BaMnSi (P4mm)
functional: r2SCAN
ΔEf: -0.38 eV per atom

YU4N5 (P4/nmm), spin polarization neglected
functional: r2SCAN
ΔEf: -1.48 eV per atom